Simulation summary

MgPt4PdSb [P4/mmm, #123]; MS-PBEl; DOS within ~0.4 eV of E_F 0.443 states/eV per atom